With transition-state theory on HSE06-D3(BJ)//r2SCAN+rVV10, we obtain for the reaction O-H* + RuO4 → O-RuO3(OH)* at a full inhibitor layer of butylphosphonic acid (bound by BuPO3H2 + OH* → PC4H10O3* + H2O; 3.4 per nm²) on amorphous SiO₂ with 4.1 OH per 100 Å² of surface (1.45 nm² slab cell, gas phase at 10 Pa) (remark: not checked against measurements; one patch of a glass that a learned potential made; the slab has a lower form; with estimated vibrations) a base-10 logarithm of the unimolecular rate constant from the adsorbed state in s⁻¹ at 250 °C of -9.7.
With HSE06 on r2SCAN geometries, we obtain for a Ga atom (neighbours O at 1.82, 1.87 and 1.90 Å; nearest metal Ga at 2.99 Å; 2.2 Å from the defect) with the most spin in its sphere at interstitial H (charge 0; as a hydroxyl; nearest metals Ga at 2.2 Å, Ga at 2.6 Å, Ga at 2.7 Å, Ga at 2.7 Å and Ga at 2.7 Å) in amorphous Ga₂O₃ (remark: a learned potential made the glass; this form is never the stable one in HSE06) a l = 0 component of the spin population in the atom's PAW augmentation sphere of 0.171 electrons, a np↑ − np↓ within the atomic PAW sphere of 0.146 electrons and a d-projected spin population within the atomic PAW sphere of 0.005 electrons.
With r2SCAN+rVV10//rev-vdW-DF2, we obtain for the surface reaction Ti(NH₂)F₄_ads → TiF₄_ads + NH₂_ads at the N/Ti-terminated (100) surface of TiN (remark: this method puts whole depositions too far uphill) a reaction energy with each species adsorbed separately of 0.53 eV.
Calculations on Bi substituting for Pb at the 180° domain wall on (100) in tetragonal PbTiO₃ (pseudomorphic to SrTiO₃, q = +1, defect coordinates (0, 0, 0) referred to the non-polar parent structure, defect coverage of one per 65 Å² of wall) with LDA on r2SCAN+rVV10 geometries (remark: not checked against measurements; uncorrected for its images' field, which can attract the wall) yield an E_bind (defect–wall, positive when attractive) of 0.014 eV and a magnitude of ΔE between the domains on either side of the wall of 0.002 eV.
Calculations on an isolated Sc⁰–Os⁰ atom pair (lowest electronic state found, interaction energy divided by the bare nuclear Coulomb repulsion) with scalar-relativistic r2SCAN (remark: not checked against measurements) yield a φ(r = 0.7 Å) of 0.0199, a φ(r = 0.8 Å) of 0.0131 and a φ(r = 0.9 Å) of 0.00858.
With DFT-r2SCAN, we obtain for an O atom (bonded to 3 Ga at 1.87 to 1.93 Å) in amorphous In-Ga-Zn-O (In:Ga:Zn = 2:1:1) (quenched, defect-free, sample ID 3) (remark: such values missed their lab check; a learned potential made the glass) a C_Q(¹⁷O) of 4.23 MHz and a quadrupole asymmetry parameter η of 0.18.
Calculations on Se_Sn substitutional impurity in free-standing monolayer SnSe with a puckered honeycomb lattice with dielectric-dependent range-separated hybrid r2SCAN (remark: depends on the cell's size; the same atoms are lower as another defect; one charge is never the lowest in HSE06 (negative U); such values missed their lab check) yield an acceptor ionization energy (0/1-) of 0.92 eV, a (0/1-) charge transition level below the CBM of 1.27 eV and a position of the 0/-1 defect transition level relative to E_vac of -4.16 eV.
Calculations on cyclo[CH2CH2CH2CH2CH2] adsorbed on Ni(111) with detailed balance with unit sticking on r2SCAN+rVV10//rev-vdW-DF2 (remark: the same calculation in rev-vdW-DF2 missed its lab check on binding energies) yield a log10 k_des (s⁻¹) at 200 °C of 9.1, a log10 k_des (s⁻¹) at 300 °C of 10.2 and a log10 k_des (s⁻¹) at 400 °C of 11.0.